crystal, space group, case, method, remark, result
MgScRhPd intermetallic, No. 216, "(110) slab, 6.7 Å film", HSE, -, density of states within about 0.2 eV of the Fermi level 0.370 states/eV per atom
CaPtAl intermetallic, No. 57, "(010) slab, 15.1 Å film", BEEF-vdW, -, density of states within about 0.2 eV of the Fermi level 0.378 states/eV per atom
Mg4ScSe5 (magnesium scandium selenide), No. 139, "(100) slab, 5.8 Å film", r²SCAN, doubtful, density of states within about 0.2 eV of the Fermi level 0.394 states/eV per atom
Y3Ni2Si2 (yttrium nickel silicide), No. 71, "(010) slab, 6.1 Å film", LDA, -, density of states within about 0.2 eV of the Fermi level 1.029 states/eV per atom
potassium trifluoroargentate(II), No. 62, "(001) slab, 12.0 Å film", HSE, -, density of states within about 0.2 eV of the Fermi level 0.181 states/eV per atom
Co2ZnAl3 intermetallic, No. 123, "(101) slab, 8.2 Å film", HSE, -, density of states within about 0.2 eV of the Fermi level 0.306 states/eV per atom; spin polarisation near the Fermi level -9.60 %; largest spin moment on one atom 1.702 μB
SrPd2Al intermetallic, No. 59, "(010) slab, 10.3 Å film", LDA, doubtful, density of states within about 0.2 eV of the Fermi level 0.374 states/eV per atom
Hf2ZrTiN4, R-3m, "(11-20) surface, 4.7 Å film", r²SCAN, -, density of states within about 0.2 eV of the Fermi level 0.612 states/eV per atom